DFT results

vdW-DF-cx gives Y3NiZn2Al3 (P-62m, hexagonal) a calculated band gap of 0.00 eV.

r2SCAN gives BaCuSi (P-6m2, hexagonal) a 300 K lattice-scattering resistivity in the basal plane of 21.70 micro-ohm cm, a 300 K lattice-scattering resistivity along c of 308.0 micro-ohm cm, an electron-phonon coupling strength λ of 0.488 and an electronic mean free path at room temperature of 6.215 nm.

r2SCAN gives CuAl3P2Te2 (P-4m2) a ρ of 4.038 g/cm^3, a nearest-neighbor distance averaged over all atoms of 2.457 Å, an a-axis length of 4.042 Å, a c lattice constant of 11.62 Å and a mean Al-site bond distance (CN = 4) of 2.476 Å.

PET-OMAD-S (machine-learned potential) predicts that Al4SiC4 (P63mc) (-0.75% biaxial strain in the (0001) plane) has a lowest ω_opt(Γ) (< 0 if imaginary) of 78.83 cm⁻¹.

PBEsol+DMFT gives V2Sn (I4/mmm, tetragonal) (at 6 GPa) a calculated band gap of 0.00 eV.

HSE06 gives Zr4AuAg (P4/mmm, tetragonal) a calculated band gap of 0.00 eV.

r2SCAN gives Ti2ZnGe (P4/mmm, tetragonal) a ρ of 6.388 g/cm^3, a nearest-neighbor distance averaged over all atoms of 2.774 Å, an a-axis length of 3.948 Å, a c lattice constant of 3.897 Å and a mean Ge-site bond distance (CN = 12) of 2.780 Å.

r2SCAN gives Cd4SnS5 (I4/mmm) (at 0.5 GPa) (remark: without LO-TO splitting) a highest-frequency Γ mode without LO–TO splitting of 271 cm⁻¹.

LDA gives BiRhBr6 (C2, monoclinic) an average volume per atom of 27.5 Å³ per atom.

r2SCAN predicts that SrLa2SnO6 (R-3, rhombohedral) (-4.5% uniaxial strain along [11-20]) has a c lattice constant of 14.55 Å, a ρ of 6.266 g/cm^3, a nearest-neighbor distance averaged over all atoms of 2.149 Å, a shortest center-to-vertex distance in the Sr coordination polyhedron of 2.398 Å, a maximum distance from Sr to its first-shell neighbors of 2.493 Å and an average transverse strain of 1.491 %.

r2SCAN+D3(BJ) predicts that Al6P2AsSb3 (P3m1, trigonal) (+3% biaxial strain in the (11-20) plane) has a calculated minimum direct band gap of 0.466 eV.

mTASK predicts that Zn5S4Se (R3m) has a directional harmonic mean hole mass ⟨1/mh*⟩⁻¹ of 0.478 m_e.